Computed values

[r²SCAN + harmonic transition-state theory] near-interface V_O, SiO2 on Si-strained Si0.5Ge0.5(001), 5.7 Å into the amorphous SiO2 from interface 1, total charge 0, reaction: Si-Si + H2 → Si-H + H-Si (remark: one path at one site in one model; the reactants have a lower arrangement; only H's modes are counted; no tunnelling; not checked against measurements): kinetic isotope effect on the forward rate, hydrogen over deuterium (at 125 °C) = 2.3, kinetic isotope effect on the forward rate, hydrogen over deuterium (at 400 °C) = 2.1
[r²SCAN + harmonic transition-state theory] single O vacancy in the near-interface region of an amorphous SiO2/(-201)-oriented β-Ga2O3 structure, 5.1 Å into the amorphous SiO2 from interface 1, total charge +1, reaction: Si-H-Si → Si-Si + H on a nearby anion (remark: one path at one site in one model; only H's modes are counted; no tunnelling; not checked against measurements): kinetic isotope effect on the forward rate, hydrogen over deuterium (at 125 °C) = 2.0, kinetic isotope effect on the forward rate, hydrogen over deuterium (at 400 °C) = 1.6
[r²SCAN + harmonic transition-state theory] a regular Si-O bond near the interface of SiO2 on Si(001), 0.7 Å into the amorphous SiO2 from interface 1, total charge 0, reaction: among the atoms of Si-O + HCl, a step that breaks Cl-H and forms Si-Cl and O-H (remark: one path at one site in one model; a more direct path may be much lower; only H's modes are counted; no tunnelling; not checked against measurements): kinetic isotope effect on the forward rate, hydrogen over deuterium (at 125 °C) = 0.7, kinetic isotope effect on the forward rate, hydrogen over deuterium (at 400 °C) = 1.0, kinetic isotope effect on the reverse rate, hydrogen over deuterium (at 125 °C) = 1.3, kinetic isotope effect on the reverse rate, hydrogen over deuterium (at 400 °C) = 1.3
[r²SCAN + harmonic transition-state theory] near-interface C dangling bond with three Si neighbours in SiO2 on the polar 4H-SiC surfaces, 0.8 Å into the 4H-SiC from interface 2, the C face, (000-1), of 4H-SiC against SiO2, total charge -1, reaction: C-H + H in a bond of the channel → bare C + H2 (remark: one path at one site in one model; the bonds that change differ from those named; more than one step, with one saddle converged; only one step of a longer route, starting from an intermediate; the bond breaks after this top; only H's modes are counted, with one too many at the saddle; no tunnelling; the same calculation in HSE06 missed its lab check): kinetic isotope effect on the forward rate, hydrogen over deuterium (at 125 °C) = 3.0, kinetic isotope effect on the forward rate, hydrogen over deuterium (at 400 °C) = 1.7, kinetic isotope effect on the reverse rate, hydrogen over deuterium (at 125 °C) = 0.8, kinetic isotope effect on the reverse rate, hydrogen over deuterium (at 400 °C) = 1.1